ZrO2 in the polar orthorhombic (Pca2₁) phase with anion-site N (3.12%) and compensating vacancies on 1.56% of the O sites, (001) film, in-plane strain -2% (biaxial), Zr32O61N2 cell, uniform P → −P path via the tetragonal structure / HSE06 on r²SCAN+rVV10 geometries / computed band gap Eg (at the transition state) 4.77 eV
wurtzite Al0.75Sc0.25N doped with Hf (6.25% of cation sites), charge-compensated by cation vacancies (2.08% of cation sites), (0001) film, in-plane biaxial strain +1%, a single quasi-random Al32Sc12Hf3N48 configuration, best (lowest) unconstrained path found for reversing P in 48 f.u. / HSE06 on r²SCAN+rVV10 geometries / computed band gap Eg (at the transition state) 3.69 eV
Ba-doped monoclinic HfO2 (P21/c) with Ba on 6.25% of cation sites and charge-compensating vacancies on 3.12% of O sites, coherent with the (111) plane of the polar phase at 0% biaxial strain, in its own most stable orientation, one SQS supercell (Hf30Ba2O62) / HSE06 on r²SCAN+rVV10 geometries (remark: not checked against measurements; the monoclinic phase is strongly distorted) / computed band gap Eg (counting any defect levels) 5.35 eV
monoclinic ZrO2 (P21/c) alloyed with Sc and V at 9.38% and 9.38% of the metal sites, respectively, zero external stress, random alloy modelled by one Zr26Sc3V3O64 SQS / HSE06 on r²SCAN+rVV10 geometries (remark: not checked against measurements) / computed band gap Eg (counting any defect levels) 3.44 eV